Simulation summary

## Na2ZrSe3(010) slab [C2/m], 17.9 Å film
r²SCAN results
remark: doubtful: it includes the strain energy of another functional's geometry
surface energy per unit area: 0.8 J m⁻²

## MgSc2Fe [P4/mmm], (110) surface, 8.8 Å film
r²SCAN results
electron work function: 3.7 eV

## As4Se3SBr4 [Cm]
LDA results
formation energy: -0.5 eV atom⁻¹

## Pd12InSb3 [P4/mmm], substitutional silicon impurity at the antimony site (site 1 of 2), 1 in 6
LDA (VWN) results
N(E) within ~0.4 eV of EF: 0.417 states/eV per atom